compound  symmetry  system  method  valence band maximum below the vacuum level [eV]
MoWS2Se2  P2/m  sheet, 2-layer  r2SCAN+D3(BJ)  4.8
Sb6SeTe8  -  sheet  GGA-PBEsol  5.0
WSTe  -  sheet  HSE  5.3
AlInAs2  P3m1  (11-20) surface plane, 8.3-Å-thick slab  HSE  5.7